Simulation summary

According to rev-vdW-DF2//r2SCAN+rVV10, the reaction Hf(NMe2)4 → C8H23HfN4* + H* (by C-H scission; Hf(NMe2)4 = tetrakis(dimethylamido)hafnium) at a full inhibitor layer of butanethiol (bound by BuSH → C4H9S* + ½ H2; 5.9 per nm²), less one molecule per cell, on clean Mo(110) surface (1.54 nm² supercell) (remark: not checked against measurements; a product has no bond to the surface, and might desorb) has a reaction energy to the adsorbed products, relative to the separated reactants of 0.41 eV. According to r2SCAN+rVV10//rev-vdW-DF2, CCHCHCCHC* → CCHCHC* + CHC* on Ru(0001) (remark: not checked against measurements) has a ΔE of reaction with adsorbates at infinite separation of -0.11 eV.